First-principles data

Task: estimate the GGA-PBE result for SbAlPAs (space group Pmm2).
Answer: average volume per atom 26.9 Å^3/atom